DFT results

Crystal; Space group; Case; Method; Result
ScAgCs₂Cl₆; P4/mmm, tetragonal; (001) plane strained biaxially by +1.5%; GGA-PBE; calculated band gap 0.00 eV
MoTaSe₂Te₂; P3m1, trigonal; (0001) plane strained biaxially by -1.2%; LDA; volume 22.0 Å³/atom
GaInSc₄N₆; C2/m, monoclinic; -; PET-MAD-S 1.6 (machine-learned potential); "shear modulus (Hill average) 128.8 GPa; Young's modulus (Hill average) 319.0 GPa; Poisson's ratio (Hill average) 0.238; longitudinal speed of sound in a polycrystal 8.246 km/s; transverse speed of sound in a polycrystal 4.835 km/s; elastic Debye temperature 712.0 K"
AlOs₂Mo; Fm3̄m, cubic; -; GGA-PBEsol; "density 14.78 g/cm³; mean distance to the nearest neighbour 2.638 Å; lattice constant a 6.093 Å; mean distance from the Mo site to its 8 nearest neighbours 2.638 Å"